{"compound": "AgRuVO6 (silver ruthenium vanadium oxide)", "space_group": "C2/c", "method": "r2SCAN meta-GGA", "energy above hull (E_hull) [meV/atom]": 66, "cohesive energy [eV atom⁻¹]": 4.80, "ρ_calc [g/cm³]": 5.76}